## initially bare α-MoO3(010), after adsorbing 5.4 HCl per nm², 1.29 nm² cell
r2SCAN+rVV10 results
remark: a rebuilt layer, which a real surface needn't reach; from a provisional projection; the slab may be too thin
average ICOHP of the H-O bonds for added H coordinated to 1 O: -8.77 eV
average H–O ICOBI of added H atoms coordinated to 1 O: 0.67